At the DFT-HSE06 level, Ag<sub>4</sub>Ge<sub>2</sub>Te<sub>5</sub> (R-3m, #166) shows a calculated band gap including spin-orbit coupling of 0.00 eV.
At the DFT-r2SCAN level, NiPt6Cu (C2/m) shows a calculated band gap including spin-orbit coupling of 0.00 eV.
According to DFT-r2SCAN, CsTl2(CO3)2 (P-1) has a calculated band gap including spin-orbit coupling of 0.00 eV.
According to DFT-r2SCAN, Ba<sub>2</sub>Au<sub>4</sub>Ga<sub>3</sub>Bi (P-4m2, #115) has a calculated band gap including spin-orbit coupling of 0.00 eV.
At the DFT-HSE06 level, Au<sub>2</sub>SiTe<sub>3</sub> (Imm2, #44) shows a calculated band gap including spin-orbit coupling of 0.00 eV.
At the DFT-r2SCAN level, La<sub>2</sub>Au<sub>4</sub>Ga<sub>3</sub>Sb (P-4m2, #115) shows a calculated band gap including spin-orbit coupling of 0.00 eV.
At the DFT-r2SCAN level, Mn<sub>2</sub>Pd<sub>3</sub>Pt<sub>2</sub> (C2/m, #12) shows a calculated band gap including spin-orbit coupling of 0.00 eV.
At the DFT-r2SCAN level, ScTiSnC (P6<sub>3</sub>mc, #186) shows a calculated band gap including spin-orbit coupling of 0.00 eV.